Simulation summary

Crystal & Space group & Method & Remark & Heat of formation [eV per atom] \\
\hline
Sr2BN2Cl & R-3m & PBE & - & -1.69 \\
ordered CdS$_{0.5}$Se$_{0.5}$ & #160 & PBE & - & -0.62 \\
Al8P5As3 & Pm & PBEsol & doubtful: it includes the strain energy of another functional's geometry & -0.51 \\
double perovskite Cs$_{2}$KAgF$_{6}$ & - & WC & - & -2.13 \\